Calculated properties

1. Ag3Mo2O8 (01-12) surface in R-3m, slab: large: r2SCAN r²SCAN adsorption energy of F 1.28 eV
2. Zr12Au4C9Sb6 (0001) surface in P-31m: r2SCAN r²SCAN adsorption energy of F 0.52 eV
3. Cu3SbTe (001) surface in P4/nmm, slab: large: r2SCAN r²SCAN adsorption energy of F 0.95 eV
4. RuAu2Al2 in I4/mmm, (001) surface, slab: large: r2SCAN r²SCAN adsorption energy of F 0.47 eV
5. CuTiRuO6 (010) surface in Pna2_1: r2SCAN r²SCAN adsorption energy of F 0.62 eV
6. δ-Ni3Sb (010) surface, slab: large: r2SCAN r²SCAN adsorption energy of F -0.33 eV
7. Ti4C3N (100) surface in Pm-3m, slab: large: r2SCAN r²SCAN adsorption energy of F -0.93 eV
8. Ni3Pt8Cu (0001) surface in P-3m1, slab: large: r2SCAN r²SCAN adsorption energy of F 0.86 eV
9. Ti3Pt2B4 in P-3m1, (0001) surface, slab: large: r2SCAN r²SCAN adsorption energy of F 0.39 eV
10. ZrMoC2 (10-14) surface in R-3m, slab: large: r2SCAN r²SCAN adsorption energy of F -1.74 eV
11. NaCu2O4 (10-1) surface in P2/c, slab: large: r2SCAN r²SCAN adsorption energy of F 1.86 eV
12. Ni2SbTe2 (0001) surface in P6_3/mmc, slab: large: r2SCAN r²SCAN adsorption energy of F 0.96 eV
13. Ti3Al5 in Pmmm: r2SCAN r²SCAN adsorption energy of F -1.85 eV
14. Zr3Au2C2 (0001) surface in R-3m, slab: large: r2SCAN r²SCAN adsorption energy of F -0.20 eV
15. NiZr7Te14 (0001) surface in P-3, slab: large: r2SCAN r²SCAN adsorption energy of F 0.05 eV
16. Cu5Sb4Te5 (501) surface in Imm2, slab: large: r2SCAN r²SCAN adsorption energy of F -0.20 eV
17. NiPt2 (0001) surface in R-3m, slab: large: r2SCAN r²SCAN adsorption energy of F 0.83 eV
18. Ir2Nb4N3 (0001) surface in R3m, slab: large: r2SCAN r²SCAN adsorption energy of F 0.15 eV
19. Hf3C2S2 (0001) surface in R-3m, slab: large: r2SCAN r²SCAN adsorption energy of F 1.44 eV
20. Mn5Al8 in I-43m, (110) surface: r2SCAN r²SCAN adsorption energy of F -1.56 eV
21. Cu3O4 (11-1) surface in P-1, slab: large: r2SCAN r²SCAN adsorption energy of F 0.93 eV
22. Li3Cu4O8 (20-1) surface in P-1, slab: large: r2SCAN r²SCAN adsorption energy of F 2.02 eV
23. CrB-type HfPt (111) surface: r2SCAN r²SCAN adsorption energy of F -2.22 eV
24. Cu6NbO8 (100) surface in I422: r2SCAN r²SCAN adsorption energy of F -0.21 eV